Calculated properties

When PtGaAlO$_{5}$ (platinum gallium aluminum oxide) (space group P2/c, No. 13) is calculated with r2SCAN meta-GGA, the magnetic moment is 0.0 μB/atom.
When Li$_{3}$BaCuTe$_{3}$ (lithium barium copper telluride) (space group Pmm2, No. 25) is calculated with r2SCAN+rVV10, the magnetic moment is 0.0 μB/atom.
We ran r2SCAN meta-GGA on Zn$_{2}$Ga$_{3}$Ge$_{5}$ (zinc gallium germanide) (space group C2, No. 5) and found that its magnetic moment is 0.0 μB/atom.
When CaRu$_{2}$O$_{5}$ (calcium ruthenium oxide) (space group Immm, No. 71) is calculated with r2SCAN meta-GGA (remark: the magnetic order is undecided), the magnetic moment is 0.0 μB/atom.
When Sr$_{2}$TiSiO$_{6}$ (space group Fm$\bar{3}$m, No. 225) is calculated with r2SCAN+rVV10, the magnetic moment is 0.0 μB/atom.
We ran r2SCAN meta-GGA on VZnC (vanadium zinc carbide) (space group P$\bar{1}$, No. 2) and found that its magnetic moment is 0.0 μB/atom.
When Cu$_{3}$IrO$_{5}$ (copper iridium oxide) (space group P2$_{1}$/c, No. 14) is calculated with r2SCAN meta-GGA, the magnetic moment is 0.0 μB/atom.
We ran r2SCAN+U on CuHfO$_{3}$ (copper hafnium oxide) (space group P6$_{3}$/mmc, No. 194) and found that its magnetic moment is 0.0 μB/atom.